Formula & System & Functional & Remark & Result \\
\hline
indium arsenide (InAs) & Y substitutional on In, uncharged & PBEsol (partly with r²SCAN force constants) + T-matrix and Boltzmann transport & the same calculation in r2SCAN missed its lab check; the host's gap nearly or wholly closes in this functional & defect density required to reduce the lattice thermal conductivity by 10% at 300 K 6.4e+18 cm^-3; defect density required to reduce the lattice thermal conductivity by 50% at 300 K 1.3e+20 cm^-3 \\
Al-doped rutile TiO$_2$ with 2 Al replacing Ti and 1 O vacancy per 16 formula units & lowest arrangement found, (101) film strained 50% of the way to the lattice of IrO2, space group Cm & LDA & not checked against measurements; the rutile cell can't hold a distortion that may lower it; functionals give different space groups; for one orientation of the dopants & strain energy relative to the unstrained cell 1.4 meV per formula unit; mean in-plane stress σ$_∥$ (tension positive) -0.9 GPa; in-plane film strain due to the basal lattice mismatch (positive if tensile) -1.06 %; in-plane misfit strain from the c lattice constant (tensile positive) 3.90 % \\